r2SCAN predicts that a (010) slab of IrCo2Cu2Al5 [No. 12] (8.0 Å slab) has a density of states within about 0.2 eV of the Fermi level of 0.558 states/eV per atom.
r2SCAN gives a thin film exposing the (001) face of Hf4VC5 (t_film ≈ 11 Å, surface ∥ parent {100}_cubic) (remark: doubtful) a density of states within about 0.2 eV of the Fermi level of 0.255 states/eV per atom.
r2SCAN gives the (100) surface of Mo6Ag [Fmmm] (7.8 Å film) a density of states within about 0.2 eV of the Fermi level of 0.849 states/eV per atom.
PBEsol predicts that a (110) slab of NbRhAl2 [No. 123] (6.2 Å slab) has a density of states within about 0.2 eV of the Fermi level of 0.822 states/eV per atom.
HSE06 predicts that a (11-20) slab of NiAg2Al5 [No. 160] (7.1 Å slab) (remark: doubtful: the cells may differ in a second way, such as a distortion that only some of them made, so their differences needn't come from the stated change) has a density of states within about 0.2 eV of the Fermi level of 0.401 states/eV per atom.
optB88-vdW predicts that the (100) surface of SrPd2Sb2 [P4/nmm] (9.3 Å film) has a density of states within about 0.2 eV of the Fermi level of 0.481 states/eV per atom.
HSE06 gives a (110) slab of V4WIr5 [No. 123] (7.7 Å slab) a density of states within about 0.2 eV of the Fermi level of 0.805 states/eV per atom.
LDA gives Sc4Bi2O [No. 139] a density of states within about 0.2 eV of the Fermi level of 0.821 states/eV per atom.
r2SCAN predicts that a (101) slab of Ti2Ge [No. 140] (7.8 Å slab) has a density of states within about 0.2 eV of the Fermi level of 0.820 states/eV per atom.
PBEsol gives a (11-20) slab of BaYPd2Ga2 [No. 164] (6.8 Å slab) a density of states within about 0.2 eV of the Fermi level of 0.898 states/eV per atom.
PBEsol gives the (110) surface of MgAgSn [F-43m] (18.2 Å film) a density of states within about 0.2 eV of the Fermi level of 0.397 states/eV per atom.
v2-sregTM predicts that the (110) surface of Hf3Mn2Ag [P4/mmm] (8.8 Å film) has a density of states within about 0.2 eV of the Fermi level of 0.997 states/eV per atom, a spin polarisation near the Fermi level of -40.81 % and a largest spin moment on one atom of 2.066 μB.